With HSE06 ΔSCF on r²SCAN+rVV10 geometries, we obtain for a C atom (in C7H9Ru; bonded to 3 C and Ru) of the adsorbed product of the step O-H* + Ru(EtCp)(dmpd) → O-Ru(EtCp)* + Hdmpd (dmpd = 2,4-dimethylpentadienyl) on SiO2(101) (α-cristobalite, single SiOH: 4.9 nm⁻²) (coverage 0.61 per nm²) (remark: its lab check passed, but had no case like this; the product may have lower forms) a core-level C 1s binding energy (from the vacuum level of the adsorbate-free surface, calibrated to one measured line) of 290.75 eV.